Computed values

Calculations on a surface Zn atom (bonded to 2 O, and to 2 F of the adsorbate; 0.2 Å above the adsorbate-free surface's top heavy atom) beside intact adsorbed MoF6 on bare wurtzite ZnO(10-10) surface (coverage 0.75 per nm²) with r²SCAN ΔSCF on r²SCAN+rVV10 geometries (remark: its lab check passed, but had no case like this; at best metastable, as a reacted form is lower; a bond of the surface opens) yield a core-level Zn 2p3/2 binding-energy shift (relative to the substrate's own line) of 0.99 eV, an initial-state part of the Zn 2p3/2 shift (relative to the substrate's own line) of 0.50 eV and a final-state (screening) part of the Zn 2p3/2 shift (relative to the substrate's own line) of 0.49 eV.